DFT results

MgGe₂O₄ (space group P2/m, monoclinic) | r2SCAN meta-GGA | formation energy -1.98 eV per atom
B2 TiPt (space group Pm3̄m, cubic) | r2SCAN meta-GGA | formation energy -0.84 eV per atom
RbKTe (space group P4/nmm, tetragonal) | r²SCAN+rVV10 | formation energy -1.19 eV per atom
Cs3LaI4Br2 (space group P42/m) | r²SCAN+rVV10 | formation energy -1.92 eV per atom
LaNi2Al3 (space group Cmcm) | r2SCAN meta-GGA | formation energy -0.65 eV per atom
rock-salt MgS (space group Fm-3m) | r2SCAN meta-GGA | formation energy -1.69 eV per atom [measured: formation enthalpy = -346 kJ/mol, or -1.793 eV/atom (298.15 K)]
HfSeI (space group P4₂/mmc, tetragonal) | r²SCAN+rVV10 | formation energy -1.25 eV per atom
Zr2ReAg (space group P4/mmm) | r2SCAN meta-GGA | formation energy -0.21 eV per atom
SrGeO₃ (space group P1̄, triclinic) | r²SCAN+rVV10 | formation energy -2.54 eV per atom
CaPd₂Zn₂ (space group I4/mmm, tetragonal) | r2SCAN meta-GGA | formation energy -0.56 eV per atom
hexagonal BN | r²SCAN+D4 | formation energy -1.40 eV per atom [measured: formation enthalpy = -254.4 kJ/mol (hexagonal, 298 K)]
YThPd₂Sn₂ (space group P3m1, trigonal) | r2SCAN meta-GGA | formation energy -0.92 eV per atom
CsMnAuTe₂ (space group Cmme, orthorhombic) | r²SCAN+rVV10 | formation energy -0.73 eV per atom
NaSb(CO₃)₂ (space group R3̄, rhombohedral) | r2SCAN meta-GGA | formation energy -1.50 eV per atom
YPt5 (space group P6/mmm) | r2SCAN meta-GGA | formation energy -0.73 eV per atom